Relaxed structures from a DFT study of the gas-phase ligand exchange Ru(acac)2(CO)2 + SiH2I2 → Ru(acac)I(CO)2 + SiH2IOC(CH3)(CHC(CH3)(O)); acac: acetylacetonate

They can include metastable forms and fragments. Learned potentials proposed many of the starting structures.

The products' complex (12 C, 16 H, 2 I, 6 O, 1 Ru and 1 Si atoms, singlet), relaxed in ωB97X-D3(BJ):
38
pbc="F F F"
Ru -2.145 -0.336 0.657
C -2.385 -4.413 2.145
H -2.063 -4.201 3.177
H -3.483 -4.492 2.155
H -1.949 -5.364 1.816
C -1.98 -3.254 1.265
O -2.523 -2.15 1.578
C -1.068 -3.476 0.217
H -0.697 -4.494 0.098
C -0.59 -2.515 -0.692
C 0.416 -2.946 -1.735
H 0.152 -2.504 -2.707
H 1.405 -2.557 -1.445
H 0.482 -4.038 -1.829
O -0.903 -1.286 -0.729
C 2.798 5.187 -0.411
H 3.732 5.359 0.144
H 2.938 5.43 -1.472
H 2.033 5.853 0.019
C 2.356 3.771 -0.209
O 2.302 3.371 1.008
C 2.042 2.93 -1.287
H 2.085 3.31 -2.306
C 1.763 1.587 -1.071
C 1.569 0.603 -2.17
H 2.347 -0.173 -2.091
H 0.592 0.117 -2.014
H 1.613 1.079 -3.157
O 1.696 1.068 0.128
C -3.155 0.59 1.932
O -3.759 1.163 2.712
C -3.605 -0.491 -0.491
O -4.495 -0.59 -1.198
I -1.623 1.989 -0.543
Si 1.42 1.894 1.606
H 0.228 2.679 1.932
H 2.43 1.575 2.624
I 0.024 -0.278 2.344
